Calculated properties

Formula & Space group & System & experimental value & Functional & Remark & Calculated energy band gap [eV] \\
\hline
Dy3GaO6 & Cmc21, no. 36 & - & - & HSE06 & 4f levels left out & 5.35 \\
NdNiAl2 & Cmcm, no. 63 & - & - & r2SCAN & 4f levels left out & 0.00 \\
tetragonal NaTaO3 & P4/mbm & - & NaTaO3 (orthorhombic perovskite, Pnma): band gap = 4.0 eV & HSE06 & - & 3.81 \\
Li2Ba4Cd3As6 & Cmcm & - & - & r2SCAN & - & 0.67 \\
CaSn4Te5 & R-3m & - & - & HSE06 & - & 0.59 \\
Co4Pd3 & R-3m, no. 166 & spin polarisation off & - & r2SCAN & - & 0.00 \\
Mg2SiO4 & Fd-3m & - & Mg2SiO4 (forsterite, Pnma): band gap = 7.8 eV & HSE06 & - & 7.02 \\
CsZnP & P63/mmc, no. 194 & - & - & HSE06 & - & 1.10 \\